Computed values

ThSrLi2Cl8 (#10) was studied in r2SCAN+rVV10 shifted to the HSE06 gap, where its onset of direct absorption at 1 per μm equals 5.73 eV, its theoretical onset above band gap equals 0.19 eV, its onset of direct absorption at 10 per μm equals 6.08 eV, its direct absorption at 589 nm equals 0.00 per μm and its efficiency of an ideal solar cell 0.5 μm thick by direct absorption equals 0.0 %. Within r2SCAN shifted to the HSE06 gap, ThNa3F7 (#8) is found to have an onset of direct absorption at 1 per μm of 8.40 eV, a theoretical onset above band gap of 0.35 eV, an onset of direct absorption at 10 per μm of 9.34 eV, a direct absorption at 589 nm of 0.00 per μm and an efficiency of an ideal solar cell 0.5 μm thick by direct absorption of 0.0 %. Within r2SCAN+U shifted to the HSE06 gap, UScCa2O6 (#14) is found to have an onset of direct absorption at 1 per μm of 5.53 eV, a theoretical onset above band gap of 1.64 eV, an onset of direct absorption at 10 per μm of 5.76 eV, a direct absorption at 589 nm of 0.00 per μm and an efficiency of an ideal solar cell 0.5 μm thick by direct absorption of 0.0 %. Pr4O8AsBr (#84) was studied in r2SCAN shifted to the HSE06 gap (remark: 4f levels left out), where its onset of direct absorption at 1 per μm equals 5.65 eV, its theoretical onset above band gap equals 0.10 eV, its onset of direct absorption at 10 per μm equals 6.37 eV, its direct absorption at 589 nm equals 0.00 per μm and its efficiency of an ideal solar cell 0.5 μm thick by direct absorption equals 0.0 %. Rh3PtLi3O8 (#166) was studied in r2SCAN shifted to the HSE06 gap, where its onset of direct absorption at 1 per μm equals 3.31 eV, its theoretical onset above band gap equals 0.02 eV, its onset of direct absorption at 10 per μm equals 3.61 eV, its direct absorption at 589 nm equals 0.00 per μm and its efficiency of an ideal solar cell 0.5 μm thick by direct absorption equals 2.1 %. Within r2SCAN+rVV10 shifted to the HSE06 gap, C24H20O10S2 (P-1) is found to have an onset of direct absorption at 1 per μm of 3.37 eV, a theoretical onset above band gap of 0.15 eV, an onset of direct absorption at 10 per μm of 3.56 eV, a direct absorption at 589 nm of 0.00 per μm and an efficiency of an ideal solar cell 0.5 μm thick by direct absorption of 1.9 %. Within r2SCAN shifted to the HSE06 gap, Bi2CaO4 (#8) is found to have an onset of direct absorption at 1 per μm of 3.12 eV, a theoretical onset above band gap of 0.38 eV, an onset of direct absorption at 10 per μm of 3.57 eV, a direct absorption at 589 nm of 0.00 per μm and an efficiency of an ideal solar cell 0.5 μm thick by direct absorption of 3.7 %. C8H6ClNO4 (#2) was studied in r2SCAN+rVV10 shifted to the HSE06 gap, where its onset of direct absorption at 1 per μm equals 4.08 eV, its theoretical onset above band gap equals 0.09 eV, its onset of direct absorption at 10 per μm equals 4.14 eV, its direct absorption at 589 nm equals 0.00 per μm and its efficiency of an ideal solar cell 0.5 μm thick by direct absorption equals 0.0 %. SCl2 (#19) was studied in r2SCAN+rVV10 shifted to the HSE06 gap, where its onset of direct absorption at 1 per μm equals 3.34 eV, its theoretical onset above band gap equals 0.08 eV, its onset of direct absorption at 10 per μm equals 3.47 eV, its direct absorption at 589 nm equals 0.00 per μm and its efficiency of an ideal solar cell 0.5 μm thick by direct absorption equals 2.0 %. C8H10N4Se2 (C2/c) was studied in r2SCAN+rVV10 shifted to the HSE06 gap, where its onset of direct absorption at 1 per μm equals 2.97 eV, its theoretical onset above band gap equals 0.00 eV, its onset of direct absorption at 10 per μm equals 3.28 eV, its direct absorption at 589 nm equals 0.00 per μm and its efficiency of an ideal solar cell 0.5 μm thick by direct absorption equals 4.8 %. Sn2InTlBr6 (#146) was studied in r2SCAN+rVV10 shifted to the HSE06 gap, where its onset of direct absorption at 1 per μm equals 3.49 eV, its theoretical onset above band gap equals 0.19 eV, its onset of direct absorption at 10 per μm equals 3.63 eV, its direct absorption at 589 nm equals 0.00 per μm and its efficiency of an ideal solar cell 0.5 μm thick by direct absorption equals 1.2 %. Within r2SCAN shifted to the HSE06 gap, ThCeBa2O6 (#14) is found to have an onset of direct absorption at 1 per μm of 4.53 eV, a theoretical onset above band gap of 0.44 eV, an onset of direct absorption at 10 per μm of 4.86 eV, a direct absorption at 589 nm of 0.00 per μm and an efficiency of an ideal solar cell 0.5 μm thick by direct absorption of 0.0 %. PH4At (P4/nmm) was studied in r2SCAN shifted to the HSE06 gap + spin-orbit coupling, where its onset of direct absorption at 1 per μm equals 3.36 eV, its theoretical onset above band gap equals 0.06 eV, its onset of direct absorption at 10 per μm equals 3.71 eV, its direct absorption at 589 nm equals 0.00 per μm and its efficiency of an ideal solar cell 0.5 μm thick by direct absorption equals 1.9 %. NbScSi2O8 (#119) was studied in r2SCAN shifted to the HSE06 gap, where its onset of direct absorption at 1 per μm equals 4.74 eV, its theoretical onset above band gap equals 0.25 eV, its onset of direct absorption at 10 per μm equals 5.02 eV, its direct absorption at 589 nm equals 0.00 per μm and its efficiency of an ideal solar cell 0.5 μm thick by direct absorption equals 0.0 %. Within r2SCAN+rVV10 shifted to the HSE06 gap, C4H14Al2N2O10P2 (#14) is found to have an onset of direct absorption at 1 per μm of 7.82 eV, a theoretical onset above band gap of 0.67 eV, an onset of direct absorption at 10 per μm of 8.81 eV, a direct absorption at 589 nm of 0.00 per μm and an efficiency of an ideal solar cell 0.5 μm thick by direct absorption of 0.0 %. Within r2SCAN+rVV10 shifted to the HSE06 gap, Ta2CuF12 (#2) is found to have an onset of direct absorption at 1 per μm of 7.62 eV, a theoretical onset above band gap of 2.64 eV, an onset of direct absorption at 10 per μm of 8.14 eV, a direct absorption at 589 nm of 0.00 per μm and an efficiency of an ideal solar cell 0.5 μm thick by direct absorption of 0.0 %.